Computed values

h-BN (P63/mmc), B on N's site next to B on N's site, at the measured lattice, charge -1, spin 1/2, about Cs symmetry, nucleus: B with 2 N at 1.43 to 1.44 Å and 1 B at 1.60 Å, 1.6 Å from the atom with the most spin, mean of 2 alike | HSE06 | ¹¹B quadrupolar coupling constant CQ 4.23 MHz | asymmetry parameter of the electric-field-gradient (EFG) tensor 0.33 | atomic spin population (Voronoi partitioning) 0.067 electrons | s-orbital spin population in the atom's PAW sphere 0.004 electrons | p contribution to the site's PAW-sphere spin magnetisation 0.031 electrons